Ti$_{4}$Pt$_{3}$Cu (Pmmm, no. 47) by PET-OMat-S (machine-learned potential) → bulk elastic modulus 170 GPa
Ba3Ta2O8 (R-3m) by MACE-MPA-0 (machine-learned potential) (remark: without LO-TO splitting) → ω$_{max}$(Γ) 828 cm⁻¹